Simulation summary

a-SiO₂ with 2.1 OSiMe3 nm⁻² and 2.1 OH nm⁻², one impact of a neutral 25 eV Ar atom, incident along the normal, on a line that passes 1.65 Å from H 1.5 Å above the top and 0.92 Å from O 1.2 Å below the top, slab at 0 K, at the moment of the greatest force on the projectile by r²SCAN molecular dynamics (remark: the total energy wasn't well conserved; one trajectory, not a mean; a learned potential made the glass) => E_kin,proj 14.88 eV